DFT results

formula; space group; method; result
cubic Rb4CdPu3O12; Im-3m; r2SCAN+U; "electrons per atom (filled shells, Pu 5f) 4.7; band centre from the valence band top (filled shells, Pu 5f) -2.04 eV; electrons per atom (filled shells, O 2p) 4.6; band centre from the valence band top (filled shells, O 2p) -2.44 eV"
monoclinic YAg2Cl5; C2/c; r2SCAN+rVV10; "electrons per atom (filled shells, Ag 4d) 9.9; band centre from the valence band top (filled shells, Ag 4d) -1.82 eV; electrons per atom (filled shells, Y 4d) 1.6; electrons per atom (filled shells, Cl 3p) 5.5; band centre from the valence band top (filled shells, Cl 3p) -2.97 eV"
C15 LuRh2; -; DFT-r2SCAN; "electrons per atom (filled shells, Lu 5d) 2.0; band centre from the Fermi level (filled shells, Lu 5d) -2.76 eV; electrons per atom (filled shells, Lu 4f) 14; band centre from the Fermi level (filled shells, Lu 4f) -4.87 eV; electrons per atom (filled shells, Rh 4d) 8.3; band centre from the Fermi level (filled shells, Rh 4d) -2.73 eV"
PbMgMnBr6; P-31c; r2SCAN+U+rVV10; "electrons per atom (filled shells, Pb 6s) 2.0; band centre from the valence band top (filled shells, Pb 6s) -6.68 eV; electrons per atom (filled shells, Pb 6p) 1.3; electrons per atom (filled shells, Mn 3d) 5.2; band centre from the valence band top (filled shells, Mn 3d) -3.22 eV; electrons per atom (filled shells, Br 4p) 5.6"
orthorhombic NiGe2P3; Imm2; DFT-r2SCAN; "electrons per atom (filled shells, Ni 3d) 8.9; band centre from the Fermi level (filled shells, Ni 3d) -2.16 eV; electrons per atom (filled shells, Ge 4s) 1.3; band centre from the Fermi level (filled shells, Ge 4s) -9.84 eV; electrons per atom (filled shells, Ge 4p) 2.4; electrons per atom (filled shells, P 3p) 3.6"
KSnF5; C2/c; DFT-r2SCAN; "electrons per atom (filled shells, F 2p) 5.6; band centre from the valence band top (filled shells, F 2p) -1.27 eV"
orthorhombic Lu3Ga5; Pnma; DFT-r2SCAN; "electrons per atom (filled shells, Lu 5d) 2.2; band centre from the Fermi level (filled shells, Lu 5d) -2.34 eV; electrons per atom (filled shells, Lu 4f) 14; band centre from the Fermi level (filled shells, Lu 4f) -4.87 eV; electrons per atom (filled shells, Ga 4s) 1.0; band centre from the Fermi level (filled shells, Ga 4s) -6.41 eV"
Mg4TiTa3N8; R-3m; DFT-r2SCAN; "electrons per atom (filled shells, Ti 3d) 2.4; band centre from the Fermi level (filled shells, Ti 3d) -4.16 eV; electrons per atom (filled shells, Ta 5d) 3.0; band centre from the Fermi level (filled shells, Ta 5d) -5.20 eV; electrons per atom (filled shells, N 2p) 4.5; band centre from the Fermi level (filled shells, N 2p) -4.97 eV"